Simulation summary

When a neutral missing Cd atom (v_Cd) (site 3 of 3) in trigonal Cd3ZnS2Te2 (space group P3m1) (32-atom cell, from the pure elements) is calculated with r²SCAN+rVV10 (remark: doubtful), the formation enthalpy is 2.96 eV.
When a substitutional Li impurity at the Pd site (Li_Pd) (next to 4 Hf and 8 Pd) in tetragonal HfMnPd6 (space group P4/mmm) (1 in 24) is calculated with WC, the D(E) averaged from about 0.4 eV below to about 0.4 eV above E_F is 0.641 states/eV per atom, the spin polarisation near the Fermi level is 12.46 %, the total magnetic moment per cell is 16.9 μB and the maximum spin magnetic moment on a single atom is 4.034 μB.
When Hf3Ta3Zr2V (space group R3) is calculated with PET-OMat-S (machine-learned potential), the average volume per atom is 20.1 Å³/atom.
We ran TM on Y2AuCuSi2 (space group P-6m2) and found that its D(E) averaged from about 0.4 eV below to about 0.4 eV above E_F is 0.470 states/eV per atom.
We ran MACE-MPA-0 (machine-learned potential) on ZrTi3V2C6 (space group C2/m) and found that its average volume per atom is 10.2 Å³/atom.
When monoclinic Al5InGa2P2As6 (space group Cm) is calculated with DFT (r2SCAN), the average volume per atom is 22.9 Å³/atom.
We ran r²SCAN+SOC on Sn substituting for Sb (5-fold site) in CuTi2Sb3 (space group P-4m2) (1 in 12) and found that its D(E) averaged from about 0.4 eV below to about 0.4 eV above E_F is 0.688 states/eV per atom.
When Ta substituting for Ge in MgGeAs2 (space group I-42d) (1 in 8) is calculated with PBE0 (remark: doubtful), the calculated largest energy gap near the Fermi level is 1.425 eV.
We ran DFT (PBEsol) on a (001)-oriented slab of AgBS2 (about 9 Å thick (on the ordered crystal's own axes), with O for the outermost S) and found that its electron affinity is 4.40 eV.
When a neutral missing Sr atom (v_Sr) in tetragonal SrPd2InSi (space group P4/nmm) (30-atom cell, from the pure elements) is calculated with hybrid DFT (HSE06) (remark: doubtful: it includes the strain energy of another functional's geometry), the formation enthalpy is 3.26 eV.
When orthorhombic Ni3Pt3Al2 (space group Fmmm) is calculated with DFT (r2SCAN) (remark: doubtful: the cell and its end members may not have kept one structure), the excess enthalpy over a mechanical mixture of Pm-3m Ni3Al and Pm-3m Pt3Al is -63.21 meV/atom.
When a neutral missing S atom (v_S) in orthorhombic NiPS (space group Pca2_1) (24-atom cell) is calculated with DFT (r2SCAN), the D(E) averaged from about 0.4 eV below to about 0.4 eV above E_F is 0.528 states/eV per atom.
We ran DFT (r2SCAN) on the (001) surface of PdBiAs (space group P213) (9.5 Å film) and found that its electron work function is 4.51 eV.
We ran EAM (force field) on orthorhombic Pd5AgAu2 (space group Cmmm) and found that its Hill-averaged shear modulus G_H is 39.89 GPa, its modulus of elasticity (Hill average) is 111.1 GPa, its highest Gamma-point phonon wavenumber of the calculated cell is 189.5 cm⁻¹, its excess enthalpy over a mechanical mixture of Cmmm Pd5Ag3 and Cmmm Pd5Au3 is -6.950 meV/atom, its VRH Poisson's ratio is 0.393 and its aggregate compressional wave velocity V_P is 4.035 km/s.
When a substitutional Pt impurity at the Ni site (Pt_Ni) in cubic Fe3Ni (space group Pm-3n) (12.5% Pt) is calculated with DFT (r2SCAN), the lattice constant a is 4.560 Å, the mean distance between the dopant and its 12 nearest neighbours is 2.602 Å and the lattice volume change on a per-atom basis is 1.637 %.
When a two-dimensional structure of monoclinic NaOsOCl4 (space group C2/m) (1 layer) is calculated with optB88-vdW (remark: doubtful), the spin polarisation near the Fermi level is -11.02 % and the maximum spin magnetic moment on a single atom is 0.197 μB.